DFT results

Formula, Symmetry, Case, Method, Lowest optical phonon frequency at Γ (imaginary shown as negative) [1/cm]
GaLi3, Fm-3m, -3.6% (110) biaxial strain, PET-OMat-S (machine-learned potential), 206.2